Relaxed structures from a DFT study of Zn at the coincidence interface of Ir(111) with Si-terminated 3C-SiC(111)

They can include metastable forms and reference structures, such as a clean host or a free molecule. Learned potentials proposed many of the starting structures, and made any amorphous part.

A periodic cell (C36Ir71Si36Zn), relaxed in r2SCAN with the first 30 atoms held:
144
Lattice="8.1561 4.7089 0 -8.1561 4.7089 0 0 0 23.4848" pbc="T T T"
Si -2.705 1.571 20.454
Si -0.006 3.128 20.454
Si -2.704 4.687 20.454
Si 2.733 4.686 20.454
Si -5.423 6.28 20.454
Si 0.014 6.28 20.454
Si -2.725 7.837 20.454
Si 2.712 7.837 20.454
Si 0.015 9.395 20.454
C -1.805 3.129 20.968
C 3.632 3.129 20.968
C 0.914 7.838 20.968
C 0.914 1.559 21.086
C -4.524 4.698 21.055
C 0.914 4.698 21.055
C 6.351 4.698 21.055
C -1.805 6.268 21.086
C 3.632 6.268 21.086
Ir -0.452 0.756 23.014
Ir -4.537 3.143 23.014
Ir 0.901 3.143 23.014
Ir -5.864 5.487 23.014
Ir -3.17 5.465 23.014
Ir -0.427 5.487 23.014
Ir 2.267 5.465 23.014
Ir 5.011 5.487 23.014
Ir -1.818 7.852 23.014
Ir -1.805 3.129 23.057
Ir 3.632 3.129 23.057
Ir 0.914 7.838 23.057
Ir -3.171 2.336 1.743
Ir -0.434 2.341 1.746
Ir 2.266 2.334 1.745
Ir -7.25 4.711 1.746
Ir -4.525 4.697 1.68
Ir -1.812 4.71 1.743
Ir 0.912 4.698 1.679
Ir 3.627 4.71 1.743
Ir 6.349 4.697 1.68
Ir -0.451 7.043 1.743
Ir 2.283 7.05 1.744
Ir -3.153 7.051 1.744
Ir -1.803 1.555 3.933
Ir -5.88 3.919 3.931
Ir -0.443 3.92 3.932
Ir 2.267 3.914 3.932
Ir 4.987 3.914 3.949
Ir -4.52 6.264 3.933
Ir -0.452 8.622 3.933
Ir 0.913 1.559 3.972
Ir -3.162 3.909 3.95
Ir -1.806 6.268 3.965
Ir 0.916 6.273 3.95
Ir 3.631 6.268 3.965
Ir -0.453 0.782 6.16
Ir -4.52 3.132 6.159
Ir -1.81 3.133 6.184
Ir 0.926 3.132 6.16
Ir 3.64 3.135 6.183
Ir -5.883 5.475 6.16
Ir -3.172 5.498 6.16
Ir -0.452 5.471 6.159
Ir 2.27 5.485 6.16
Ir 4.995 5.482 6.16
Ir -1.787 7.838 6.16
Ir 0.916 7.832 6.184
Ir -0.443 2.343 8.368
Ir 2.272 2.344 8.368
Ir -3.174 2.353 8.385
Ir -7.24 4.702 8.367
Ir -4.53 4.709 8.384
Ir -1.796 4.7 8.39
Ir 0.91 4.689 8.384
Ir 3.645 4.705 8.383
Ir 6.364 4.701 8.384
Ir -3.167 7.047 8.391
Ir 2.273 7.041 8.384
Ir -0.45 7.06 8.391
Ir -1.881 1.558 10.588
Zn 0.916 1.56 10.623
Ir -5.84 3.849 10.588
Ir -0.393 3.836 10.601
Ir 5.024 3.858 10.602
Ir -3.131 3.973 10.604
Ir 2.307 3.985 10.588
Ir -4.615 6.263 10.601
Ir -1.804 6.271 10.593
Ir 0.848 6.27 10.604
Ir 3.635 6.268 10.591
Ir -0.403 8.707 10.6
Si -2.631 1.558 12.889
Si -5.468 3.199 12.889
Si -0.026 3.194 12.896
Si 5.408 3.198 12.892
Si -2.752 4.632 12.893
Si 2.685 4.63 12.89
Si -5.357 6.265 12.896
Si 0.086 6.266 12.893
Si -0.031 9.346 12.896
C 0.914 1.56 13.438
C -1.805 6.268 13.412
C 3.633 6.268 13.409
C -1.805 3.13 13.595
C 3.633 3.129 13.595
C -4.523 4.698 13.603
C 0.914 4.7 13.603
C 6.35 4.699 13.602
C 0.913 7.838 13.595
Si 0.914 1.559 15.39
Si -1.805 6.268 15.396
Si 3.633 6.268 15.394
Si -1.805 3.128 15.452
Si 3.632 3.13 15.452
Si -4.525 4.698 15.458
Si 0.915 4.698 15.458
Si 6.351 4.7 15.457
Si 0.915 7.838 15.452
C -0.891 1.562 16.053
C -3.62 3.119 16.051
C 1.819 3.121 16.053
C -6.342 4.704 16.053
C -0.905 4.705 16.05
C 4.532 4.706 16.051
C -3.609 6.271 16.05
C 1.83 6.271 16.051
C -0.901 7.829 16.05
Si -0.893 1.561 17.939
Si -3.62 3.122 17.94
Si 1.819 3.123 17.939
Si -6.341 4.703 17.939
Si -0.903 4.703 17.94
Si 4.533 4.704 17.94
Si -3.611 6.27 17.939
Si 1.827 6.27 17.94
Si -0.901 7.832 17.94
C -5.42 3.13 18.556
C 0.017 3.13 18.555
C -2.717 4.706 18.554
C 2.72 4.706 18.556
C -5.433 6.259 18.555
C 0.004 6.26 18.554
C 5.441 6.259 18.556
C -2.702 7.839 18.554
C 0.001 9.415 18.555

A periodic cell (C36Ir71Si36Zn), relaxed in r2SCAN with the first 30 atoms held:
144
Lattice="8.1561 4.7089 0 -8.1561 4.7089 0 0 0 23.4848" pbc="T T T"
Si -2.705 1.571 20.454
Si -0.006 3.128 20.454
Si -2.704 4.687 20.454
Si 2.733 4.686 20.454
Si -5.423 6.28 20.454
Si 0.014 6.28 20.454
Si -2.725 7.837 20.454
Si 2.712 7.837 20.454
Si 0.015 9.395 20.454
C -1.805 3.129 20.968
C 3.632 3.129 20.968
C 0.914 7.838 20.968
C 0.914 1.559 21.086
C -4.524 4.698 21.055
C 0.914 4.698 21.055
C 6.351 4.698 21.055
C -1.805 6.268 21.086
C 3.632 6.268 21.086
Ir -0.452 0.756 23.014
Ir -4.537 3.143 23.014
Ir 0.901 3.143 23.014
Ir -5.864 5.487 23.014
Ir -3.17 5.465 23.014
Ir -0.427 5.487 23.014
Ir 2.267 5.465 23.014
Ir 5.011 5.487 23.014
Ir -1.818 7.852 23.014
Ir -1.805 3.129 23.057
Ir 3.632 3.129 23.057
Ir 0.914 7.838 23.057
Ir -0.436 2.341 1.744
Ir 2.266 2.334 1.742
Ir -4.526 4.697 1.677
Ir -1.813 4.71 1.742
Ir 0.911 4.697 1.683
Ir 3.626 4.71 1.743
Ir 6.349 4.697 1.677
Ir -0.452 7.045 1.742
Ir 2.285 7.051 1.743
Ir -3.174 2.333 1.754
Ir -7.249 4.714 1.754
Ir -3.15 7.048 1.755
Ir -1.799 1.556 3.941
Ir -5.878 3.914 3.939
Ir -3.166 3.918 3.941
Ir -0.443 3.918 3.939
Ir 2.27 3.915 3.939
Ir 4.993 3.921 3.94
Ir -4.526 6.265 3.94
Ir 0.916 6.266 3.94
Ir -0.451 8.62 3.94
Ir 0.913 1.558 3.967
Ir -1.806 6.269 3.967
Ir 3.632 6.269 3.966
Ir -0.449 0.781 6.168
Ir -4.511 3.126 6.166
Ir -1.796 3.134 6.204
Ir 0.924 3.124 6.154
Ir 3.626 3.135 6.204
Ir -5.89 5.476 6.166
Ir -3.168 5.495 6.167
Ir -0.452 5.481 6.155
Ir 2.273 5.493 6.155
Ir 4.99 5.48 6.167
Ir -1.797 7.838 6.167
Ir 0.914 7.83 6.205
Ir -3.17 2.345 8.389
Ir -0.44 2.346 8.389
Ir 2.269 2.343 8.382
Ir -7.238 4.707 8.388
Ir -4.522 4.699 8.374
Ir -1.801 4.707 8.38
Zn 0.915 4.699 8.368
Ir 3.632 4.703 8.39
Ir 6.352 4.7 8.373
Ir -3.159 7.049 8.388
Ir 2.279 7.05 8.381
Ir -0.445 7.051 8.39
Ir -1.865 1.555 10.6
Ir 0.915 1.575 10.58
Ir -5.858 3.878 10.602
Ir -0.394 3.885 10.614
Ir 5.028 3.864 10.6
Ir -3.143 3.955 10.602
Ir 2.273 3.975 10.613
Ir 0.864 6.238 10.613
Ir -4.566 6.267 10.601
Ir -1.791 6.262 10.58
Ir 3.62 6.262 10.582
Ir -0.419 8.68 10.6
Si -2.635 1.558 12.884
Si -5.463 3.196 12.883
Si -0.022 3.189 12.888
Si 5.409 3.195 12.885
Si -2.752 4.635 12.883
Si 2.689 4.643 12.888
Si -5.354 6.264 12.882
Si 0.075 6.264 12.888
Si -0.031 9.343 12.885
C 0.916 1.556 13.417
C -1.809 6.268 13.417
C 3.635 6.272 13.417
C -1.8 3.13 13.582
C 3.63 3.132 13.582
C -4.523 4.698 13.596
C 0.914 4.698 13.6
C 6.351 4.698 13.595
C 0.913 7.834 13.582
Si 0.914 1.558 15.392
Si -1.803 3.129 15.443
Si 3.631 3.13 15.443
Si -1.806 6.269 15.392
Si 3.634 6.269 15.392
Si 0.914 7.836 15.443
Si -4.524 4.699 15.451
Si 0.914 4.699 15.455
Si 6.351 4.698 15.451
C -0.89 1.562 16.046
C -3.617 3.121 16.046
C 1.818 3.119 16.047
C -6.343 4.703 16.046
C -0.906 4.705 16.048
C 4.532 4.705 16.046
C -3.61 6.272 16.046
C 1.829 6.271 16.047
C -0.901 7.829 16.046
Si -0.893 1.561 17.937
Si -3.618 3.123 17.937
Si 1.818 3.122 17.938
Si -6.341 4.702 17.937
Si -0.904 4.703 17.938
Si 4.534 4.703 17.937
Si -3.612 6.271 17.937
Si 1.826 6.27 17.938
Si -0.9 7.832 17.937
C -5.42 3.13 18.552
C 0.017 3.13 18.552
C -2.717 4.707 18.552
C 2.72 4.706 18.553
C -5.434 6.259 18.552
C 0.004 6.26 18.553
C 5.441 6.259 18.552
C -2.702 7.839 18.552
C 0.002 9.415 18.552

A periodic cell (C36Ir71Si36Zn), relaxed in r2SCAN with the first 30 atoms held:
144
Lattice="8.1561 4.7089 0 -8.1561 4.7089 0 0 0 23.4848" pbc="T T T"
Si -2.705 1.571 20.454
Si -0.006 3.128 20.454
Si -2.704 4.687 20.454
Si 2.733 4.686 20.454
Si -5.423 6.28 20.454
Si 0.014 6.28 20.454
Si -2.725 7.837 20.454
Si 2.712 7.837 20.454
Si 0.015 9.395 20.454
C -1.805 3.129 20.968
C 3.632 3.129 20.968
C 0.914 7.838 20.968
C 0.914 1.559 21.086
C -4.524 4.698 21.055
C 0.914 4.698 21.055
C 6.351 4.698 21.055
C -1.805 6.268 21.086
C 3.632 6.268 21.086
Ir -0.452 0.756 23.014
Ir -4.537 3.143 23.014
Ir 0.901 3.143 23.014
Ir -5.864 5.487 23.014
Ir -3.17 5.465 23.014
Ir -0.427 5.487 23.014
Ir 2.267 5.465 23.014
Ir 5.011 5.487 23.014
Ir -1.818 7.852 23.014
Ir -1.805 3.129 23.057
Ir 3.632 3.129 23.057
Ir 0.914 7.838 23.057
Ir -3.173 2.337 1.743
Ir -0.434 2.342 1.743
Ir -7.249 4.71 1.745
Ir -4.527 4.697 1.677
Ir -1.812 4.712 1.749
Ir 0.912 4.698 1.676
Ir 3.624 4.711 1.746
Ir 6.348 4.703 1.689
Ir -0.453 7.045 1.743
Ir -3.153 7.052 1.743
Ir 2.271 2.334 1.753
Ir 2.278 7.049 1.757
Ir -1.803 1.555 3.939
Ir -5.879 3.923 3.939
Ir -3.168 3.916 3.939
Ir -0.445 3.92 3.935
Ir 2.267 3.917 3.941
Ir 4.991 3.914 3.939
Ir -4.525 6.269 3.938
Ir 0.916 6.268 3.938
Ir -0.449 8.621 3.943
Ir 0.909 1.56 3.971
Ir -1.807 6.268 3.969
Ir 3.635 6.269 3.972
Ir -0.458 0.783 6.17
Ir -4.506 3.136 6.17
Ir -1.803 3.125 6.18
Ir 0.917 3.137 6.168
Ir 3.631 3.129 6.203
Ir -5.884 5.479 6.167
Ir -3.168 5.492 6.167
Ir -0.448 5.478 6.155
Ir 2.263 5.496 6.169
Ir 4.994 5.473 6.167
Ir -1.793 7.829 6.173
Ir 0.918 7.841 6.202
Ir -3.171 2.347 8.382
Ir -0.439 2.346 8.39
Ir 2.261 2.344 8.391
Ir -7.238 4.712 8.386
Ir -4.523 4.703 8.378
Zn -1.805 4.7 8.386
Ir 0.915 4.703 8.373
Ir 3.637 4.709 8.386
Ir 6.353 4.701 8.379
Ir 2.279 7.047 8.389
Ir -3.158 7.051 8.395
Ir -0.454 7.052 8.392
Ir -1.857 1.579 10.595
Ir 0.921 1.57 10.596
Ir -5.861 3.871 10.601
Ir -0.443 3.893 10.625
Ir 5.02 3.884 10.604
Ir -3.12 3.972 10.61
Ir 2.303 3.959 10.6
Ir -4.56 6.263 10.595
Ir -1.8 6.266 10.586
Ir 0.853 6.269 10.594
Ir 3.633 6.277 10.585
Ir -0.421 8.678 10.601
Si -2.633 1.558 12.883
Si -5.466 3.196 12.883
Si -0.028 3.19 12.889
Si 5.414 3.191 12.882
Si -2.749 4.636 12.888
Si 2.689 4.633 12.882
Si -5.348 6.265 12.879
Si 0.078 6.267 12.884
Si -0.031 9.341 12.883
C 0.916 1.558 13.403
C -1.804 6.269 13.424
C 3.633 6.268 13.407
C -1.804 3.127 13.592
C 3.635 3.128 13.586
C -4.523 4.697 13.594
C 0.914 4.696 13.589
C 6.353 4.699 13.593
C 0.914 7.837 13.588
Si 0.915 1.559 15.391
Si -1.804 3.128 15.449
Si 3.634 3.128 15.444
Si -4.523 4.698 15.45
Si 0.913 4.697 15.449
Si -1.805 6.268 15.392
Si 3.633 6.268 15.389
Si 0.913 7.837 15.445
Si 6.352 4.698 15.45
C -0.888 1.561 16.047
C -3.619 3.119 16.046
C 1.819 3.119 16.044
C -6.342 4.704 16.045
C -0.904 4.704 16.048
C 4.533 4.705 16.045
C -3.609 6.27 16.047
C 1.829 6.269 16.044
C -0.9 7.829 16.048
Si -0.891 1.56 17.938
Si -3.619 3.122 17.937
Si 1.819 3.122 17.937
Si -6.341 4.703 17.937
Si -0.903 4.703 17.938
Si 4.534 4.703 17.936
Si -3.611 6.269 17.937
Si 1.826 6.269 17.936
Si -0.9 7.832 17.938
C -5.421 3.129 18.551
C 0.018 3.13 18.553
C -2.717 4.706 18.552
C 2.721 4.705 18.552
C -5.434 6.259 18.552
C 0.004 6.259 18.552
C 5.442 6.259 18.552
C -2.702 7.839 18.552
C 0.002 9.415 18.553

A periodic cell (C36Ir71Si36Zn), relaxed in r2SCAN with the first 30 atoms held:
144
Lattice="8.1561 4.7089 0 -8.1561 4.7089 0 0 0 23.4848" pbc="T T T"
Si -2.705 1.571 20.454
Si -0.006 3.128 20.454
Si -2.704 4.687 20.454
Si 2.733 4.686 20.454
Si -5.423 6.28 20.454
Si 0.014 6.28 20.454
Si -2.725 7.837 20.454
Si 2.712 7.837 20.454
Si 0.015 9.395 20.454
C -1.805 3.129 20.968
C 3.632 3.129 20.968
C 0.914 7.838 20.968
C 0.914 1.559 21.086
C -4.524 4.698 21.055
C 0.914 4.698 21.055
C 6.351 4.698 21.055
C -1.805 6.268 21.086
C 3.632 6.268 21.086
Ir -0.452 0.756 23.014
Ir -4.537 3.143 23.014
Ir 0.901 3.143 23.014
Ir -5.864 5.487 23.014
Ir -3.17 5.465 23.014
Ir -0.427 5.487 23.014
Ir 2.267 5.465 23.014
Ir 5.011 5.487 23.014
Ir -1.818 7.852 23.014
Ir -1.805 3.129 23.057
Ir 3.632 3.129 23.057
Ir 0.914 7.838 23.057
Ir -3.178 2.347 1.747
Ir 2.258 2.348 1.744
Ir -0.442 2.356 1.748
Ir -7.258 4.723 1.744
Ir -4.532 4.709 1.678
Ir -1.818 4.723 1.747
Ir 0.904 4.709 1.679
Ir 3.619 4.723 1.745
Ir 6.342 4.708 1.678
Ir -3.162 7.064 1.748
Ir -0.459 7.058 1.748
Ir 2.276 7.063 1.747
Ir -1.819 1.583 3.936
Ir -5.896 3.944 3.932
Ir -3.183 3.938 3.939
Ir -0.458 3.943 3.942
Ir 2.253 3.94 3.937
Ir 4.974 3.94 3.942
Ir -4.536 6.291 3.945
Ir 0.901 6.298 3.948
Ir -0.466 8.654 3.946
Ir 0.9 1.585 3.969
Ir -1.821 6.294 3.966
Ir 3.615 6.292 3.974
Ir -0.471 0.814 6.157
Ir -4.532 3.171 6.157
Ir -1.817 3.159 6.205
Ir 0.903 3.167 6.172
Ir 3.608 3.163 6.208
Ir -5.91 5.51 6.16
Ir -3.192 5.527 6.163
Ir -0.47 5.508 6.163
Ir 2.254 5.523 6.156
Ir 4.978 5.512 6.16
Ir -1.814 7.868 6.161
Ir 0.897 7.871 6.198
Ir -3.196 2.4 8.397
Ir -0.448 2.376 8.407
Ir 2.22 2.389 8.412
Ir 6.336 4.739 8.364
Ir -7.262 4.754 8.393
Ir -4.561 4.758 8.37
Ir -1.835 4.752 8.368
Ir 0.894 4.751 8.365
Ir 3.619 4.759 8.383
Ir -3.193 7.094 8.393
Ir -0.477 7.101 8.395
Ir 2.255 7.091 8.38
Zn -0.499 4.024 10.54
Ir -1.917 1.575 10.582
Ir -5.882 3.924 10.611
Ir 4.992 3.936 10.616
Ir -3.171 4.012 10.592
Ir 2.317 4.009 10.582
Ir -4.632 6.305 10.605
Ir 0.829 6.331 10.591
Ir 3.583 6.348 10.576
Ir -1.846 6.351 10.597
Ir -0.436 8.743 10.596
Ir 0.773 1.808 10.807
Si -2.617 1.511 12.872
Si 0.075 3.027 12.944
Si -5.441 3.159 12.878
Si 5.428 3.171 12.878
Si -2.718 4.6 12.873
Si 2.726 4.599 12.871
Si -5.311 6.213 12.9
Si 0.1 6.222 12.874
Si 0.001 9.285 12.892
C -1.782 6.234 13.408
C 3.658 6.232 13.42
C 0.982 1.451 13.489
C -1.74 3.084 13.546
C 3.656 3.093 13.591
C -4.482 4.649 13.602
C 0.93 4.624 13.553
C 6.379 4.665 13.596
C 0.94 7.781 13.592
Si 0.948 1.508 15.433
Si -1.771 3.098 15.429
Si 3.654 3.1 15.447
Si 0.93 4.657 15.434
Si -1.787 6.243 15.387
Si 3.654 6.237 15.387
Si 0.934 7.799 15.448
Si -4.496 4.663 15.456
Si 6.372 4.668 15.452
C -0.867 1.532 16.048
C -3.588 3.087 16.038
C 1.838 3.089 16.049
C -0.886 4.677 16.036
C 4.552 4.677 16.048
C -3.589 6.243 16.047
C 1.846 6.231 16.037
C -0.882 7.801 16.047
C -6.313 4.659 16.063
Si -0.881 1.543 17.94
Si -3.601 3.103 17.934
Si 1.831 3.106 17.941
Si -6.325 4.678 17.947
Si -0.891 4.686 17.933
Si 4.546 4.685 17.938
Si 1.837 6.246 17.933
Si -3.599 6.253 17.938
Si -0.889 7.814 17.938
C -2.706 4.69 18.549
C 0.014 6.243 18.55
C 0.027 3.116 18.551
C 2.731 4.689 18.552
C -5.423 6.243 18.553
C 5.453 6.243 18.553
C -2.692 7.824 18.552
C 2.75 7.817 18.55
C 0.013 9.399 18.552

A slab (C36Ir72Si36Zn, net moment 0.9 μB), relaxed in r2SCAN with the first 30 atoms held:
145
Lattice="8.1561 4.7089 0 -8.1561 4.7089 0 0 0 34.1" pbc="T T F"
Si -2.704 1.57 14.015
Si -0.006 3.127 14.015
Si -2.704 4.686 14.015
Si 2.734 4.686 14.015
Si -5.423 6.279 14.015
Si 0.014 6.279 14.015
Si -2.725 7.836 14.015
Si 2.713 7.836 14.015
Si 0.015 9.395 14.015
C -1.805 3.128 14.529
C 3.633 3.128 14.529
C 0.914 7.837 14.529
C 0.914 1.558 14.646
C -4.523 4.697 14.616
C 0.914 4.697 14.616
C 6.351 4.697 14.616
C -1.805 6.267 14.646
C 3.633 6.267 14.646
Ir -0.451 0.755 16.574
Ir -4.536 3.142 16.574
Ir -1.805 3.128 16.617
Ir 0.901 3.142 16.574
Ir 3.633 3.128 16.617
Ir -5.864 5.487 16.574
Ir -3.17 5.464 16.574
Ir -0.426 5.486 16.574
Ir 2.267 5.464 16.574
Ir 5.011 5.486 16.574
Ir 0.914 7.837 16.617
Ir -1.818 7.851 16.574
Zn 0.901 1.58 4.706
Si 0.063 0.039 6.402
Si 2.655 1.533 6.401
Si 0.04 3.073 6.41
Si -2.713 1.571 6.484
Si -2.724 4.676 6.498
Si 2.715 4.702 6.484
Si 0.036 6.268 6.499
Si 2.724 7.84 6.496
Si -2.715 7.844 6.813
C 3.63 3.114 7.038
C 6.362 4.694 7.04
C -1.794 3.125 7.066
C -4.529 4.699 7.07
C 0.911 4.686 7.071
C -1.805 6.271 7.055
C 3.632 6.263 7.075
C 0.914 7.845 7.069
C 0.915 1.556 7.222
Si 0.917 1.553 9.028
Si -1.804 3.122 8.969
Si 3.621 3.122 8.998
Si -4.532 4.693 8.976
Si 0.918 4.694 8.973
Si 6.361 4.705 9.002
Si -1.802 6.262 9.014
Si 3.63 6.269 8.985
Si 0.921 7.843 8.974
C -0.908 1.561 9.613
C -3.613 3.127 9.591
C 1.826 3.135 9.613
C -6.332 4.686 9.618
C -0.898 4.691 9.587
C 4.538 4.693 9.592
C -3.621 6.265 9.595
C 1.818 6.268 9.591
C -0.892 7.837 9.595
Si -0.907 1.558 11.505
Si -3.616 3.126 11.493
Si 1.827 3.134 11.505
Si -6.332 4.689 11.504
Si -0.899 4.695 11.496
Si 4.537 4.697 11.499
Si -3.621 6.266 11.501
Si 1.82 6.269 11.493
Si -0.894 7.838 11.501
C 0.018 3.127 12.103
C -8.152 4.707 12.108
C -2.714 4.706 12.103
C 2.724 4.71 12.11
C -5.436 6.258 12.108
C 0.002 6.258 12.103
C 5.436 6.258 12.11
C -2.701 7.834 12.103
C 2.739 7.831 12.11
Ir -4.527 4.696 18.726
Ir 0.911 4.696 18.727
Ir 6.348 4.696 18.726
Ir -3.174 2.333 18.791
Ir -0.434 2.338 18.792
Ir 2.263 2.333 18.791
Ir -7.248 4.71 18.792
Ir -1.811 4.71 18.791
Ir 3.626 4.71 18.791
Ir -3.153 7.047 18.792
Ir -0.455 7.042 18.791
Ir 2.285 7.047 18.792
Ir -1.805 1.557 20.984
Ir 0.914 1.558 21.019
Ir -5.88 3.913 20.983
Ir -3.165 3.913 20.985
Ir -0.443 3.913 20.984
Ir 2.273 3.913 20.985
Ir 4.994 3.913 20.984
Ir -4.524 6.266 20.985
Ir -1.805 6.266 21.019
Ir 0.914 6.266 20.984
Ir 3.633 6.266 21.019
Ir -0.446 8.622 20.985
Ir -0.447 0.774 23.223
Ir -4.521 3.128 23.223
Ir -1.804 3.127 23.227
Ir 0.916 3.128 23.223
Ir 3.633 3.127 23.227
Ir -5.883 5.48 23.223
Ir -3.166 5.483 23.223
Ir -0.445 5.48 23.223
Ir 2.272 5.483 23.223
Ir 4.992 5.48 23.223
Ir -1.802 7.837 23.223
Ir 0.914 7.836 23.227
Ir -3.163 2.343 25.433
Ir -0.445 2.343 25.433
Ir 2.275 2.343 25.433
Ir -7.242 4.697 25.433
Ir -4.523 4.697 25.428
Ir -1.804 4.697 25.433
Ir 0.915 4.697 25.428
Ir 3.633 4.697 25.433
Ir 6.352 4.697 25.428
Ir -3.163 7.052 25.433
Ir -0.444 7.051 25.433
Ir 2.274 7.052 25.433
Ir -1.805 1.557 27.603
Ir 0.915 1.558 27.603
Ir -5.88 3.912 27.602
Ir -3.163 3.913 27.602
Ir -0.443 3.912 27.602
Ir 2.274 3.913 27.602
Ir 4.994 3.912 27.602
Ir -4.523 6.266 27.603
Ir -1.804 6.267 27.603
Ir 0.914 6.266 27.603
Ir 3.634 6.267 27.603
Ir -0.445 8.622 27.602

A slab (C36Ir71Si36Zn, net moment 8.7 μB), relaxed in r2SCAN with the first 30 atoms held:
144
Lattice="8.1561 4.7089 0 -8.1561 4.7089 0 0 0 34.1" pbc="T T F"
Si -2.704 1.57 14.015
Si -0.006 3.127 14.015
Si -2.704 4.686 14.015
Si 2.734 4.686 14.015
Si -5.423 6.279 14.015
Si 0.014 6.279 14.015
Si -2.725 7.836 14.015
Si 2.713 7.836 14.015
Si 0.015 9.395 14.015
C -1.805 3.128 14.529
C 3.633 3.128 14.529
C 0.914 7.837 14.529
C 0.914 1.558 14.646
C -4.523 4.697 14.616
C 0.914 4.697 14.616
C 6.351 4.697 14.616
C -1.805 6.267 14.646
C 3.633 6.267 14.646
Ir -0.451 0.755 16.574
Ir -4.536 3.142 16.574
Ir -1.805 3.128 16.617
Ir 0.901 3.142 16.574
Ir 3.633 3.128 16.617
Ir -5.864 5.487 16.574
Ir -3.17 5.464 16.574
Ir -0.426 5.486 16.574
Ir 2.267 5.464 16.574
Ir 5.011 5.486 16.574
Ir 0.914 7.837 16.617
Ir -1.818 7.851 16.574
Si 0.008 3.128 6.496
Si -2.711 4.698 6.496
Si 2.726 4.698 6.496
Si -5.43 6.267 6.496
Si 0.007 6.267 6.496
Si 5.444 6.267 6.496
Si -2.711 7.837 6.496
Si 2.727 7.837 6.496
Si 0.007 9.407 6.496
C 0.914 1.558 7.087
C -1.805 3.128 7.082
C 3.632 3.128 7.082
C -4.524 4.698 7.086
C 0.914 4.698 7.086
C 6.351 4.698 7.086
C -1.805 6.267 7.087
C 3.632 6.267 7.087
C 0.914 7.837 7.082
Si 0.914 1.558 8.994
Si -1.805 3.128 8.989
Si 3.632 3.128 8.989
Si -4.524 4.698 8.993
Si 0.914 4.698 8.993
Si 6.351 4.698 8.993
Si -1.805 6.267 8.994
Si 3.632 6.267 8.994
Si 0.914 7.837 8.989
C -0.9 1.561 9.598
C -3.615 3.128 9.598
C 1.823 3.128 9.598
C -6.337 4.695 9.598
C -0.9 4.695 9.598
C 4.537 4.695 9.598
C -3.619 6.269 9.598
C 1.818 6.27 9.598
C -0.896 7.837 9.598
Si -0.9 1.56 11.499
Si -3.615 3.128 11.499
Si 1.822 3.128 11.499
Si -6.337 4.696 11.499
Si -0.899 4.696 11.499
Si 4.538 4.696 11.499
Si -3.619 6.269 11.499
Si 1.819 6.269 11.499
Si -0.897 7.837 11.499
C 0.018 3.127 12.104
C -8.153 4.707 12.104
C -2.715 4.707 12.104
C 2.722 4.707 12.104
C -5.436 6.259 12.104
C 0.001 6.259 12.104
C 5.439 6.259 12.104
C -2.701 7.836 12.104
C 2.736 7.836 12.104
Ir -4.524 4.695 18.728
Ir 0.911 4.699 18.728
Ir 6.346 4.695 18.729
Ir -3.174 2.334 18.79
Ir -0.433 2.337 18.79
Ir 2.261 2.332 18.789
Ir -7.249 4.712 18.79
Ir -1.812 4.71 18.79
Ir 3.627 4.71 18.79
Ir -3.153 7.048 18.791
Ir -0.455 7.042 18.79
Ir 2.284 7.047 18.791
Ir -1.805 1.556 20.981
Ir 0.913 1.558 21.022
Ir -5.88 3.915 20.98
Ir -3.16 3.91 20.993
Ir -0.442 3.914 20.98
Ir 2.27 3.914 20.981
Ir 4.988 3.911 20.992
Ir -4.525 6.265 20.981
Ir -1.806 6.267 21.014
Ir 0.913 6.273 20.993
Ir 3.631 6.267 21.014
Ir -0.448 8.624 20.981
Ir -0.447 0.775 23.222
Ir -4.528 3.128 23.223
Ir -1.809 3.131 23.215
Ir 0.916 3.128 23.224
Ir 3.636 3.13 23.214
Ir -5.883 5.482 23.223
Ir -3.168 5.491 23.223
Ir -0.45 5.476 23.223
Ir 2.276 5.479 23.223
Ir 4.994 5.488 23.223
Ir -1.796 7.836 23.224
Ir 0.913 7.833 23.215
Ir -0.43 2.334 25.437
Ir 2.259 2.336 25.436
Ir -3.162 2.353 25.425
Ir -7.243 4.716 25.437
Ir -4.535 4.704 25.435
Ir -1.812 4.691 25.423
Ir 0.914 4.685 25.434
Ir 3.637 4.691 25.424
Ir 6.363 4.705 25.434
Ir -0.436 7.05 25.424
Ir -3.168 7.061 25.424
Ir 2.264 7.05 25.424
Ir -1.82 1.555 27.594
Ir -5.87 3.905 27.593
Ir -3.159 3.911 27.601
Ir -0.446 3.927 27.593
Ir 2.276 3.928 27.594
Ir 4.988 3.91 27.599
Ir -4.511 6.262 27.594
Ir -1.804 6.269 27.601
Ir 0.913 6.273 27.601
Ir 3.634 6.268 27.601
Ir -0.455 8.613 27.593
Zn 0.915 1.56 27.869
